| Crystal | Space group | Case | Method | Remark | net p-electron spin within the atom's projector augmented-wave sphere [electrons] |
|---|---|---|---|---|---|
| alpha-quartz SiO2 | P3221, trigonal | B-Ge pair (B_Si–Ge_Si), charge 0, spin 1/2, about C1 symmetry, nucleus: O with 1 Ge at 1.77 Å, with the most spin | DFT-HSE06 | - | 0.741 |
| InGaZnO4 | P2/m | Sn on Ga's site next to a vacancy of Zn, Ga and Zn ordered in rows, charge 0, spin 1/2, about C1 symmetry, nucleus: O with 3 In at 2.20 to 2.22 Å, with the most spin | DFT-HSE06 | this charge is never the stable one | 0.679 |
| beta-Si3N4 | P63/m | interstitial Au, charge -2, spin 1/2, about Cs symmetry, nucleus: N with 4 Si at 1.76 to 2.05 Å, 1.88 Å from the atom with the most spin | DFT-HSE06 | this charge is never the stable one | 0.082 |
| alpha-Al2O3 | R-3c, rhombohedral | Fe substitutional on Al, charge -1, spin 2, about C1 symmetry, nucleus: O with 3 Al at 1.80 to 1.92 Å and 1 Fe at 2.00 Å, 2.0 Å from the atom with the most spin | DFT-HSE06 | - | 0.031 |